First-principles data

When a slab cut parallel to the (100) plane of PdCu₃ (about 7 Å thick, with Li for the outermost Cu) is calculated with DFT (PBEsol), the average DOS within approximately ±0.2 eV of the Fermi level is 0.400 states/eV per atom.

When a neutral O interstitial in LiSr4Fe3O12 (Im-3m) (40-atom cell) is calculated with HSE06 hybrid DFT (remark: doubtful), the net spin magnetisation per cell is 20 μ_B.

When a freestanding sheet of PbGe₂Br₆ (C2/m) (2 layers) is calculated with r²SCAN+rVV10, the valence band maximum below the vacuum level is 6.77 eV.

We ran DFT (PBEsol) on Ba₂HfO₄ (I4/mmm) and found that its mean atomic volume is 16.4 Å^3/atom.